Calculated properties

rhombohedral Cd4SnSe2Te3 (R3m), at the lattice parameters of Pb4SnSe2Te3
functional: LAK
theoretical bandgap: 0.22 eV